DFT results

amorphous Sb–Te–Se (12 at.% Sb, 58 at.% Te and 30 at.% Se) | r2SCAN with HSE06's shift (remark: a learned potential made the glass) | real part of the refractive index at 1550 nm 4.466
amorphous Ge–Te–Se (39 at.% Ge, 50 at.% Te and 11 at.% Se) | r2SCAN+rVV10 (remark: a learned potential made the glass) | mass density 5.280 g/cc | Young's modulus 23.1 GPa | mean coordination number 2.80 | bond length (mean) 2.631 angstrom | formation energy E_f 0.0144 eV/atom
amorphous Sn64Si22Zn8In6 oxide | r2SCAN with HSE06's shift (remark: a learned potential made the glass) | real part of the refractive index at 633 nm 1.937
amorphous zinc indium zirconium oxide (In/(Zn+In+Zr) = 0.31, Zr/(Zn+In+Zr) = 0.23) | r2SCAN+rVV10 (remark: a learned potential made the glass) | mass density 6.063 g/cc | Young's modulus 110 GPa | average cation coordination 5.14 | bond length (mean) 2.085 angstrom | formation energy E_f -2.22 eV/atom
amorphous indium hafnium tin oxide (Hf/(In+Hf+Sn) = 0.21, Sn/(In+Hf+Sn) = 0.05) | r2SCAN with HSE06's shift (remark: a learned potential made the glass) | real part of the refractive index at 633 nm 2.100
amorphous tin indium silicon gallium oxide (In/(Sn+In+Si+Ga) = 0.29, Si/(Sn+In+Si+Ga) = 0.27, Ga/(Sn+In+Si+Ga) = 0.06) | r2SCAN with HSE06's shift (remark: a learned potential made the glass) | real part of the refractive index at 633 nm 1.893
amorphous Sn79Ga13In8 oxide | r2SCAN+rVV10 (remark: a learned potential made the glass) | mass density 6.526 g/cc | Young's modulus 131 GPa | average cation coordination 5.83 | bond length (mean) 2.061 angstrom | formation energy E_f -1.78 eV/atom
amorphous LaAlSiON (34.2 at.% La, 3.6 at.% Al, 2.4 at.% Si, 56.2 at.% O and 3.6 at.% N) | r2SCAN+rVV10 (remark: a learned potential made the glass) | mass density 5.974 g/cc | Young's modulus 82.0 GPa | average cation coordination 6.16 | bond length (mean) 2.402 angstrom | formation energy E_f -3.47 eV/atom
amorphous Si0.91N0.09:H (33 at.% H, ρ = 1.900 g/cm³) | r2SCAN (remark: a learned potential made the glass) | zero-frequency dielectric constant 9.52
amorphous ITO (Sn:In = 68:32) | r2SCAN+rVV10 (remark: a learned potential made the glass) | mass density 6.711 g/cc | Young's modulus 118 GPa | average cation coordination 5.85 | bond length (mean) 2.100 angstrom | formation energy E_f -1.76 eV/atom
amorphous Al46Hf30Si24 oxide | r2SCAN (remark: a learned potential made the glass) | zero-frequency dielectric constant 9.83
amorphous Ge–Se–S (47 at.% Ge, 25 at.% Se and 28 at.% S) | r2SCAN (remark: a learned potential made the glass) | zero-frequency dielectric constant 16.4
amorphous Ge–Te–Se (5 at.% Ge, 52 at.% Te and 43 at.% Se) | r2SCAN with HSE06's shift (remark: a learned potential made the glass) | real part of the refractive index at 1550 nm 4.059
amorphous Ta53Ga19Ge17Zr11 oxide | r2SCAN+rVV10 (remark: a learned potential made the glass) | mass density 6.266 g/cc | Young's modulus 86.4 GPa | average cation coordination 5.28 | bond length (mean) 1.942 angstrom | formation energy E_f -2.71 eV/atom
amorphous indium tin aluminum oxide (Sn/(In+Sn+Al) = 0.35, Al/(In+Sn+Al) = 0.3) | r2SCAN with HSE06's shift (remark: a learned potential made the glass) | theoretical Tauc optical gap 2.72 eV | real part of the refractive index at 633 nm 1.974
amorphous tin indium silicon oxide (In/(Sn+In+Si) = 0.12, Si/(Sn+In+Si) = 0.08) | r2SCAN+rVV10 (remark: a learned potential made the glass) | mass density 6.252 g/cc | Young's modulus 116 GPa | average cation coordination 5.76 | bond length (mean) 2.058 angstrom | formation energy E_f -1.84 eV/atom
amorphous Si85Al15 oxynitride with 50% N | r2SCAN+rVV10 (remark: a learned potential made the glass) | mass density 2.811 g/cc | Young's modulus 166 GPa | average cation coordination 4.03 | bond length (mean) 1.717 angstrom | formation energy E_f -1.95 eV/atom
amorphous hafnium tantalum zirconium oxide (Ta/(Hf+Ta+Zr) = 0.14, Zr/(Hf+Ta+Zr) = 0.12) | r2SCAN (remark: a learned potential made the glass) | zero-frequency dielectric constant 20.7
amorphous HfZrON (25.1 at.% Hf, 9.3 at.% Zr, 59.8 at.% O and 5.9 at.% N) | r2SCAN with HSE06's shift (remark: a learned potential made the glass) | theoretical Tauc optical gap 4.16 eV | real part of the refractive index at 633 nm 2.212
amorphous Si38N27H24C11 at 2.202 g/cm³ | r2SCAN with HSE06's shift (remark: a learned potential made the glass; this method failed a lab check: refractive index) | real part of the refractive index at 633 nm 2.030
amorphous Ge-Zr-Ti-O (cation ratio Ge:Zr:Ti = 79:12:9) | r2SCAN+rVV10 (remark: a learned potential made the glass) | mass density 3.790 g/cc | Young's modulus 46.2 GPa | average cation coordination 4.35 | bond length (mean) 1.812 angstrom | formation energy E_f -2.08 eV/atom
amorphous silicon aluminum lanthanum oxide (Al/(Si+Al+La) = 0.31, La/(Si+Al+La) = 0.19) | r2SCAN (remark: a learned potential made the glass) | zero-frequency dielectric constant 8.77
amorphous indium gallium zinc tungsten oxide (Ga/(In+Ga+Zn+W) = 0.29, Zn/(In+Ga+Zn+W) = 0.1, W/(In+Ga+Zn+W) = 0.05) | r2SCAN with HSE06's shift (remark: a learned potential made the glass) | theoretical Tauc optical gap 2.63 eV | real part of the refractive index at 633 nm 2.066
amorphous Ge–Te–Se (43 at.% Ge, 38 at.% Te and 19 at.% Se) | r2SCAN with HSE06's shift (remark: a learned potential made the glass; this method failed a lab check: Tauc gap, between like materials) | theoretical Tauc optical gap 0.542 eV
amorphous Si0.165B0.753N0.082:H (15 at.% H, ρ = 2.358 g/cm³) | r2SCAN (remark: a learned potential made the glass) | zero-frequency dielectric constant 16.4
amorphous zirconium aluminum yttrium oxide (Al/(Zr+Al+Y) = 0.06, Y/(Zr+Al+Y) = 0.06) | r2SCAN+rVV10 (remark: a learned potential made the glass) | mass density 5.551 g/cc | Young's modulus 141 GPa | average cation coordination 6.65 | bond length (mean) 2.141 angstrom | formation energy E_f -3.66 eV/atom
amorphous Ge–Si–Se (22 at.% Ge, 18 at.% Si and 60 at.% Se) | a learned potential | mass density 3.801 g/cc | atomic number density 33.46 atoms/nm³ | mean coordination number 2.791
amorphous As–Te–Se (21 at.% As, 27 at.% Te and 52 at.% Se) | r2SCAN+rVV10 (remark: a learned potential made the glass) | mass density 4.868 g/cc | Young's modulus 17.5 GPa | mean coordination number 2.30 | bond length (mean) 2.522 angstrom | formation energy E_f 0.0323 eV/atom
amorphous CoGaB (atomic ratio Co:Ga:B = 70:20:10) | r2SCAN (remark: a learned potential made the glass) | mass density 8.443 g/cc | mean coordination number 12.2 | bond length (mean) 2.494 angstrom | formation energy E_f 0.0253 eV/atom
amorphous Fe–Zr–B (70 at.% Fe, 8 at.% Zr and 22 at.% B) | r2SCAN (remark: a learned potential made the glass) | mass density 7.187 g/cc | mean coordination number 12.0 | bond length (mean) 2.521 angstrom | formation energy E_f -0.00635 eV/atom
amorphous hafnium aluminum titanium oxide (Al/(Hf+Al+Ti) = 0.3, Ti/(Hf+Al+Ti) = 0.11) | r2SCAN (remark: a learned potential made the glass) | zero-frequency dielectric constant 16.1
amorphous Si38Ca34Al28 oxide | r2SCAN with HSE06's shift (remark: a learned potential made the glass) | theoretical Tauc optical gap 6.09 eV | real part of the refractive index at 633 nm 1.652